Task: estimate the HSE06+D3 result for LuBiO4 [I41/a].
Answer: calculated band gap E$_g$ 2.55 eV

Task: estimate the HSE06 result for CsH [I4/m].
Answer: calculated band gap E$_g$ 3.03 eV
Experimentally, CsH (Fm-3m) has a band gap of 4.4 eV (at zero pressure).

Q: What does r²SCAN give for Cs$_3$GeF$_5$ [Pm]?
A: The calculated band gap E$_g$ is 4.23 eV.

Q: What does HSE06 give for LaYO$_3$ [Cm]?
A: The calculated band gap E$_g$ is 4.90 eV.

Q: What does r²SCAN give for CaFeRhAs$_2$ [I-4m2]?
A: The calculated band gap E$_g$ is 0.00 eV.

Task: estimate the r²SCAN result for RbCuCoF6 [Cc].
Answer: calculated band gap E$_g$ 0.47 eV

Q: What does HSE06 give for SrCdBi2 [I4/mmm]?
A: The calculated band gap E$_g$ is 0.00 eV.

Task: estimate the r²SCAN result for CeYNp$_2$O$_6$ [Pm].
Answer: calculated band gap E$_g$ 0.67 eV

Task: estimate the r²SCANh result for LiYOTe [P4/nmm].
Answer: calculated band gap E$_g$ 2.54 eV

Q: What does r²SCAN give for K$_2$La$_2$MnTe$_5$ [Cm]?
A: The calculated band gap E$_g$ is 1.60 eV.

Q: What does HSE06 give for Tl2InNbTe4 [I-42m]?
A: The calculated band gap E$_g$ is 1.36 eV.

Q: What does HSE06 give for Sr$_3$WO$_6$ [Fm-3m]?
A: The calculated band gap E$_g$ is 4.24 eV.